DFT results

1. monoclinic HfO₂ (1̄11) surface after fluorination (18.3 × 10¹⁴ F atoms/cm²), Xe atom (bonded to 2 F) of intact adsorbed XeF2, adsorption density 0.76 nm⁻²: r2SCAN+rVV10 (remark: the surface is metastable, as it has a lower form; a bond of the surface opens) d_min(Xe–F) 1.93 Å, distance from Xe to its farthest bonded F neighbor 2.13 Å, height above the topmost non-hydrogen atom of the adsorbate-free surface 1.5 Å